Relaxed structures from a DFT study of one impact of a neutral 35 eV Ar atom on initially bare Cu(111), after adding 9.1 Cl per nm²; incident along the normal, on a line that passes 0.84 Å from Cl 1.6 Å above the top and 0.17 Å from Cu 0.4 Å below the top

They can include metastable forms, forms that only their symmetry keeps from distorting, and reference structures, such as a clean host or a free molecule. Many lattices were held, and may come from another functional. Learned potentials proposed many of the starting structures, and made any amorphous part.

A slab after an impact (18 Cl and 180 Cu atoms), relaxed in r2SCAN with the first 36 atoms held:
198
Lattice="13.0813 7.5525 0 -13.0813 7.5525 0 0 0 24.1" pbc="T T F"
Cu 0.727 1.259 2
Cu -1.453 2.518 2
Cu 2.907 2.518 2
Cu -3.634 3.776 2
Cu 0.727 3.776 2
Cu 5.087 3.776 2
Cu -5.814 5.035 2
Cu -1.453 5.035 2
Cu 2.907 5.035 2
Cu 7.267 5.035 2
Cu -7.994 6.294 2
Cu -3.634 6.294 2
Cu 0.727 6.294 2
Cu 5.087 6.294 2
Cu 9.448 6.294 2
Cu -10.174 7.553 2
Cu -5.814 7.553 2
Cu -1.453 7.553 2
Cu 2.907 7.553 2
Cu 7.267 7.553 2
Cu 11.628 7.553 2
Cu -7.994 8.811 2
Cu -3.634 8.811 2
Cu 0.727 8.811 2
Cu 5.087 8.811 2
Cu 9.448 8.811 2
Cu -5.814 10.07 2
Cu -1.453 10.07 2
Cu 2.907 10.07 2
Cu 7.267 10.07 2
Cu -3.634 11.329 2
Cu 0.727 11.329 2
Cu 5.087 11.329 2
Cu -1.453 12.588 2
Cu 2.907 12.588 2
Cu 0.727 13.846 2
Cu -0.724 1.259 4.045
Cu -2.908 2.517 4.044
Cu 1.454 2.512 4.038
Cu -0.725 3.778 4.042
Cu -2.912 5.033 4.035
Cu 5.803 5.037 4.049
Cu -9.446 6.29 4.049
Cu -5.093 6.289 4.039
Cu -0.717 6.292 4.04
Cu 3.632 6.291 4.048
Cu 7.987 6.294 4.039
Cu -11.628 7.545 4.038
Cu -7.264 7.552 4.044
Cu -2.9 7.554 4.028
Cu 5.808 7.557 4.036
Cu 10.18 7.556 4.036
Cu -9.441 8.807 4.045
Cu -5.087 8.817 4.028
Cu -0.719 8.801 4.041
Cu 7.987 8.815 4.032
Cu -7.27 10.076 4.037
Cu -2.905 10.072 4.035
Cu 5.808 10.079 4.049
Cu -5.094 11.343 4.034
Cu -0.722 11.324 4.035
Cu -2.908 12.591 4.041
Cu 1.453 12.586 4.04
Cu -0.726 13.844 4.043
Cu -5.092 3.775 4.051
Cu 3.633 3.774 4.052
Cu -7.269 5.038 4.055
Cu 1.456 5.033 4.05
Cu 1.467 7.553 4.058
Cu 3.633 8.819 4.063
Cu 1.458 10.062 4.05
Cu 3.636 11.332 4.062
Cu -2.177 6.29 6.04
Cu -4.359 7.559 6.047
Cu -6.532 8.817 6.049
Cu -4.358 10.086 6.041
Cu -2.169 1.263 6.074
Cu -0.004 2.528 6.069
Cu -6.555 3.783 6.088
Cu -2.189 3.778 6.073
Cu 2.176 3.763 6.083
Cu 6.531 3.791 6.06
Cu -8.71 5.045 6.105
Cu -4.368 5.034 6.077
Cu 0.005 5.036 6.074
Cu 4.345 5.02 6.099
Cu 8.723 5.048 6.071
Cu -6.529 6.291 6.092
Cu 2.188 6.272 6.095
Cu 6.53 6.301 6.06
Cu 10.899 6.307 6.072
Cu -13.076 7.548 6.063
Cu -8.698 7.547 6.078
Cu 0.015 7.542 6.08
Cu 4.36 7.546 6.072
Cu 8.727 7.561 6.053
Cu -10.896 8.802 6.052
Cu -2.183 8.804 6.057
Cu 2.184 8.804 6.11
Cu 6.538 8.815 6.06
Cu -8.706 10.063 6.081
Cu -0.005 10.053 6.068
Cu 4.366 10.082 6.109
Cu 8.715 10.066 6.064
Cu -2.178 11.333 6.054
Cu 2.179 11.323 6.078
Cu -0.007 12.573 6.063
Cu 2.181 13.837 6.07
Cu 0.732 1.28 8.075
Cu 2.95 2.508 8.113
Cu -3.653 3.771 8.126
Cu -1.451 5.033 8.103
Cu 7.255 5.043 8.096
Cu -3.637 6.316 8.094
Cu 5.092 6.265 8.125
Cu -10.141 7.547 8.09
Cu -1.461 7.549 8.081
Cu 7.276 7.532 8.096
Cu -5.819 7.579 8.113
Cu 11.649 7.557 8.132
Cu -3.665 8.846 8.106
Cu 5.096 8.788 8.131
Cu 9.47 8.828 8.113
Cu -5.816 10.109 8.068
Cu -1.486 10.069 8.111
Cu 7.261 10.078 8.115
Cu -3.649 11.34 8.123
Cu 0.718 11.296 8.11
Cu -1.479 12.606 8.117
Cu 2.912 12.578 8.135
Cu 0.698 13.826 8.102
Cu -1.459 2.536 8.163
Cu 0.719 3.795 8.154
Cu 5.118 3.772 8.172
Cu -5.83 5.019 8.176
Cu 2.914 4.966 8.213
Cu -7.959 6.3 8.204
Cu 0.766 6.275 8.16
Cu 9.429 6.314 8.156
Cu 2.919 7.512 8.157
Cu -7.949 8.824 8.154
Cu 0.726 8.794 8.173
Cu 2.92 10.077 8.163
Cu 5.078 11.364 8.219
Cu -11.629 7.546 10.039
Cu 1.551 2.512 10.078
Cu -2.934 5.112 10.088
Cu -0.77 6.318 10.078
Cu -5.086 6.371 10.096
Cu 5.806 7.471 10.127
Cu -2.966 7.61 10.129
Cu 7.975 8.726 10.073
Cu -9.444 8.766 10.115
Cu -5.226 8.958 10.093
Cu 5.821 10.008 10.123
Cu -0.73 11.314 10.087
Cu 1.426 12.613 10.095
Cu -0.66 1.278 10.156
Cu -5.105 3.755 10.247
Cu -0.694 3.796 10.249
Cu 6.573 3.804 10.155
Cu 3.731 6.207 10.159
Cu 7.93 6.177 10.207
Cu -9.493 6.286 10.153
Cu 1.442 7.519 10.25
Cu -7.253 7.605 10.243
Cu 10.172 7.575 10.153
Cu -0.754 8.842 10.155
Cu 3.663 8.754 10.16
Cu -3.025 10.148 10.181
Cu 1.426 10.09 10.221
Cu -2.881 12.626 10.165
Cu -2.89 2.543 10.256
Cu 3.96 3.717 10.314
Cu 1.517 5.004 10.346
Cu 3.622 11.323 10.347
Cu -0.715 13.867 10.269
Cu -7.25 5.034 10.438
Cl -4.551 11.745 11.504
Cl -2.19 4.292 12.013
Cu 5.485 5.244 11.995
Cl -5.315 5.332 12.041
Cl 0.263 6.424 12.036
Cl -8.33 6.609 12.047
Cl 11.505 7.906 12.025
Cl -2.221 8.81 11.962
Cl 2.324 8.914 12.003
Cl 8.604 9.662 11.991
Cl -1.308 12.236 12.032
Cl 0.699 2.944 12.054
Cl 6.771 7.095 12.14
Cl -9.26 9.723 12.141
Cl 5.168 10.722 12.104
Cl 2.097 12.226 12.131
Cl 3.248 5.47 12.236
Cl -5.664 8.651 12.249
Cu -7.105 10.307 12.462
Cl 6.148 4.307 13.998
